Formula	Case	Method	Remark	Thermodynamic threshold energy at 0 K [eV]
gas-phase dissociative electron attachment e⁻ + AlF3(PMe3) → AlF3⁻ + PMe3	-	ωB97M-V//ωB97X-D3(BJ)	not checked against measurements	0.64
gas-phase dissociative ionization e⁻ + PhNHMe → C7H8N⁺ (SMILES C[N]c1ccccc1) + H + 2 e⁻	parent molecule: N-methylaniline	ωB97M-V//ωB97X-D3(BJ)	-	11.38
the gas-phase dissociative ionization e⁻ + TiCl3I → TiCl3 + I⁺ + 2 e⁻	-	B2GP-PLYP-D3(BJ)//ωB97X-D3(BJ)	not checked against measurements; includes a large, rough spin-orbit shift	12.98
gas-phase dissociative ionization e⁻ + Si(O)Me2 → SiMe2 + O⁺ + 2 e⁻	-	ωB97M-V//ωB97X-D3(BJ)	not checked against measurements	20.31
the gas-phase dissociative electron attachment e⁻ + AlCl3(PH3) → AlCl2(PH3) + Cl⁻	-	CCSD(T)//ωB97X-D3(BJ)	not checked against measurements	1.69
gas-phase DEA pathway from TiCl(NH2) to the fragment anion NH2⁻ and its neutral counterpart TiCl	-	r2SCAN-D4//ωB97X-D3(BJ)	not checked against measurements	3.40
polar dissociation of an isolated FeF2(CO)2 molecule to FeF(CO)2⁺ and F⁻ by electron impact	-	ωB97M-V//ωB97X-D3(BJ)	not checked against measurements	8.84
gas-phase ion-pair formation e⁻ + TaCl4(OEt) → TaCl3(OEt)⁺ + Cl⁻ + e⁻	-	ωB97M-V//ωB97X-D3(BJ)	not checked against measurements	6.66
F⁻ production by DEA to gas-phase CrF4 with CrF3 as the neutral fragment	-	CCSD(T)//ωB97X-D3(BJ)	not checked against measurements; some of this molecule's thresholds have a large triples correction	0.45
gas-phase dissociative electron attachment e⁻ + Mo(SiMe3)F5 → Mo(SiMe3)F4⁻ + F	-	B2GP-PLYP-D3(BJ)//ωB97X-D3(BJ)	not checked against measurements; the neutral has a lower form	0.72
I⁻ production by DEA to gas-phase SiFClBrI with SiFClBr as the neutral fragment	-	PBE0-D3(BJ)//ωB97X-D3(BJ)	not checked against measurements	0.14
gas-phase ion-pair formation e⁻ + MoCp(allyl) → Mo(allyl)⁺ + Cp⁻ + e⁻	-	PBE0-D3(BJ)//ωB97X-D3(BJ)	not checked against measurements; a ground state's spin is unsure	8.39
H⁻ production by DEA to gas-phase InH(NH2)2 with In(NH2)2 as the neutral fragment	-	B2GP-PLYP-D3(BJ)//ωB97X-D3(BJ)	not checked against measurements	2.43
gas-phase dissociative electron attachment e⁻ + MgCp(NCO) → MgCp⁻ + NCO	-	r2SCAN-D4//ωB97X-D3(BJ)	not checked against measurements	3.96
gas-phase dissociative ionization e⁻ + GaMe(OH2) → Ga(OH2)⁺ + CH3 + 2 e⁻	-	CCSD(T)//ωB97X-D3(BJ)	not checked against measurements	7.81
the gas-phase dissociative ionization e⁻ + InF3(OMe2) → InF2(OMe2) + F⁺ + 2 e⁻	-	B2GP-PLYP-D3(BJ)//ωB97X-D3(BJ)	not checked against measurements	22.06
dissociative electron ionisation of an isolated SiCl(NH2)2 molecule giving neutral Si(NH2)2, Cl⁺ and 2 outgoing electrons	-	r2SCAN-D4//ωB97X-D3(BJ)	not checked against measurements	16.07
gas-phase dissociative electron attachment e⁻ + Hdmpd → (CH3)2CCHCCH2 + CH3⁻	parent molecule: 2,4-dimethyl-1,3-pentadiene	PBE0-D3(BJ)//ωB97X-D3(BJ)	not checked against measurements	3.58
the gas-phase dissociative ionization e⁻ + ZnHI → ZnH⁺ + I + 2 e⁻	-	ωB97M-V//ωB97X-D3(BJ)	not checked against measurements	11.18
gas-phase dissociative electron attachment e⁻ + Ir(hfac) → Ir + hfac⁻	hfac: hexafluoroacetylacetonato	r2SCAN-D4//ωB97X-D3(BJ)	not checked against measurements; includes a large, rough spin-orbit shift	-0.27
gas-phase ion-pair formation e⁻ + Zr(MeCp)2 → Zr(MeCp)⁺ + MeCp⁻ + e⁻	-	PBE0-D3(BJ)//ωB97X-D3(BJ)	not checked against measurements	8.46
the gas-phase dissociative electron attachment e⁻ + SiCl3(O2CH) → SiCl3 + O2CH⁻	-	CCSD(T)//ωB97X-D3(BJ)	not checked against measurements	1.63
the gas-phase dissociative electron attachment e⁻ + HfI → Hf + I⁻	-	ωB97M-V//ωB97X-D3(BJ)	not checked against measurements; an atom's spin-orbit lowering may be too small	0.41
Br⁻ production by DEA to gas-phase VOBr with VO as the neutral fragment	-	ωB97M-V//ωB97X-D3(BJ)	not checked against measurements	0.60